Calculations on an In atom (with a share of the trapped electrons; neighbours O at 2.08, 2.17 and 2.26 Å; nearest metal Ga at 2.64 Å; 1.57 Å from the defect) at an O vacancy holding one H (charge -1; as H on metal; the missing O was bonded to 1 In, 1 Ga and 1 Zn; nearest metals In at 1.6 Å, Ga at 1.7 Å, Zn at 2.5 Å, Zn at 2.7 Å and Ga at 3.7 Å) in amorphous InGaZnO4 with LAK on r²SCAN geometries (remark: such values missed their lab check, which had only other elements; a learned potential made the glass; metals trap two of the electrons, and in HSE06 such forms are almost never as stable as charge +1) yield a QCC C_Q for In-115 of 364 MHz and a quadrupole asymmetry parameter η of 0.77.